{"compound": "substitutional N on the Si site 4.5 Å below the Mo/Si-terminated (110) surface of tetragonal MoSi2", "system": "N displaced from the lattice site after relaxation", "method": "rev-vdW-DF2", "N z-coordinate relative to the top atoms of the clean slab (positive towards vacuum) [Å]": -4.58, "shift of N from its lattice site [Å]": 0.91, "N–Si nearest-neighbour distance [Å]": 1.84, "N–Mo nearest-neighbour distance [Å]": 2.22, "QTAIM charge of N [e]": -1.53, "Δr_max (host atoms) [Å]": 0.15}
{"compound": "Cu on Ga's site with added H near the interface of amorphous Al2O3 on amorphous InGaZnO4", "system": "1.9 Å into the amorphous InGaZnO4 from interface 1", "method": "HSE06", "remark": "one site in one model; a metastable level; the glass itself may hold the carrier; this method missed its lab check", "Et − Ev (+1/0), a-InGaZnO4 [eV]": 0.91}
{"compound": "aqueous conversion of [Fe(C2H3N3)(H2O)5]³⁺ (octahedral, sextet, ligand bound by 1 ring N, protonated at ring N) to [Fe(C2H3N3)(H2O)6]³⁺ (pentagonal bipyramidal, sextet, ligand bound by 1 ring N, protonated at ring N)", "system": "balanced by liquid water; ligand, in any protonation state: 1,2,4-triazole", "method": "PBE0-D3(BJ)/SMD//B3LYP-D4 with no outer waters", "remark": "not checked against measurements", "standard ΔG at 25 °C [kJ mol⁻¹]": 38.7}
{"compound": "gas-phase reaction WO2Br2 + H2 → WO2HBr + HBr", "method": "CCSD(T)//PBE0-D3(BJ)", "remark": "not checked against measurements", "ΔH‡ (298 K), one step, relative to separated reactants [kJ mol⁻¹]": 151.6}
{"compound": "Nb3B4 (niobium boride)", "space_group": "Immm, no. 71", "system": "r2SCAN-optimized geometry with lattice parameters a < b < c", "method": "r2SCAN + Boltzmann transport with a constant mean free path", "remark": "not checked against measurements", "transverse orbital magnetoresistance Δρ/ρ at Bλ = 100 T nm (averaged over three axes) [%]": 1.7, "transverse orbital magnetoresistance Δρ/ρ at Bλ = 1000 T nm (averaged over three axes) [%]": 39, "orbital magnetoresistance with field parallel to current (average of three axes, B times mean free path = 100 T nm) [%]": 1.0, "orbital magnetoresistance with field parallel to current (average of three axes, B times mean free path = 1000 T nm) [%]": 19}
{"compound": "InGaZnO4 in the amorphous state", "system": "O atom (neighbours Zn at 1.92 Å (which has 4 O), In at 2.08 Å (5 O), In at 2.08 Å (5 O); 3.91 Å from the defect) at an O vacancy (charge 0; the missing O was bonded to 2 In and 2 Zn; nearest metals In at 1.4 Å, Zn at 1.8 Å, In at 2.4 Å, Zn at 2.8 Å and In at 3.8 Å)", "method": "r²SCAN", "remark": "not checked against measurements; a learned potential made the glass; with the core hole its sign may differ", "O 1s binding energy shift in the initial-state approximation, relative to the O mean in the pristine film [eV]": -0.48, "initial-state O 1s core-level shift (CLS) from the same atom's binding energy in the pristine structure [eV]": -0.59}
{"compound": "reaction of MoF6 with CH3OH to form Mo(CH3O)F5 and HF in the gas phase", "method": "ωB97X-D3(BJ)", "molar reaction entropy ΔrS at T = 298 K and p = 1 bar [J/(mol K)]": 8.2, "change in zero-point energy on reaction [kJ mol⁻¹]": -5.6}
{"compound": "the gas-phase reaction PtCpMe3 → PtCpMe2 + Me", "method": "a collision-limit estimate on r2SCAN-D4//PBE0-D3(BJ)", "remark": "not checked against measurements", "common logarithm of an upper bound on the high-pressure-limit rate constant in s⁻¹ at 200 °C": -3.5, "common logarithm of an upper bound on the high-pressure-limit rate constant in s⁻¹ at 300 °C": 0.4, "common logarithm of an upper bound on the high-pressure-limit rate constant in s⁻¹ at 400 °C": 3.1}
{"compound": "4H-SiC", "space_group": "P63mc, no. 186", "system": "Al substitutional on Si complexed with a C-on-Si antisite defect, 4H polytype, charge -1, C1 symmetry, local vibrational mode: the highest of 3, mostly of atoms other than the defect's C, in a phonon gap", "method": "PBEsol at r2SCAN's lattice", "remark": "its lab check passed, but had no case like this", "harmonic vibrational frequency [cm⁻¹]": 712}
{"compound": "(101)-oriented α-cristobalite SiO2 with surface Si–H species at an areal density of 4.9 nm⁻²", "system": "tricarbonyl(trimethylenemethane)ruthenium adsorbed, 1.63 nm² supercell, gas pressure 10 Pa", "method": "transition-state theory on rev-vdW-DF2//r2SCAN+rVV10", "remark": "not checked against measurements", "log10 of the equilibrium site occupancy (fraction of sites) by the intact molecule at 250 °C, neglecting reactions": -10.4}
{"compound": "the gas-phase dissociative electron attachment e⁻ + AlCp → Al + Cp⁻", "method": "B2GP-PLYP-D3(BJ)//ωB97X-D3(BJ)", "remark": "not checked against measurements", "thermochemical threshold at 0 K [eV]": 2.17}
{"compound": "cubic Y2O3", "system": "B substitutional on O", "method": "DD-RSH-CAM", "minimum B–Y interatomic distance in charge state -2 [Å]": 2.30, "distance of the B atom from the lattice site, charge -2 [Å]": 0.34, "minimum B–Y interatomic distance in charge state -3 [Å]": 2.29, "distance of the B atom from the lattice site, charge -3 [Å]": 0.43}
{"compound": "HfN", "space_group": "Fm-3m", "system": "cleavage on the (110) plane, with a stepped cut in a cell of 4.52 × 6.40 Å", "method": "RPBE on rescaled r2SCAN geometries", "remark": "not checked against measurements", "relaxed cleavage energy (sum over both faces, most stable structure found in r2SCAN) [J/m^2]": 3.69}
{"compound": "CoSi2(111) (bare, Si-Co-Si termination)", "system": "intact adsorbed Hf(NEtMe)4, at a coverage of 0.91/nm²", "method": "r2SCAN on r2SCAN+rVV10 geometries", "work function (WF) of the surface with the adsorbed species [eV]": 3.23}
{"compound": "reaction TaCl5* + AlI3* → AlClI3* + TaCl4* on the Al-terminated Al3Ta(110) surface", "method": "harmonic transition-state theory on r2SCAN+rVV10//rev-vdW-DF2", "remark": "the same calculation in rev-vdW-DF2 missed its lab check on barriers; a bond is so stretched that an adsorbate may be little more than its pieces; the program warned about an electronic state; the path may rise further; a much lower path may exist; only an estimate, as no saddle converged; further bonds break past the saddle", "log10(k_rev/s⁻¹) at 300 °C, per site at unit coverages": -4.9}
{"compound": "W", "space_group": "Im-3m, no. 229", "system": "Pt on a lattice site", "method": "r²SCAN", "Ω_rel (supercell size: 216 sites) [Å^3]": -0.2, "nearest defect atom–W distance [Å]": 2.79, "Bader charge of the Pt defect atom [e]": -1.28}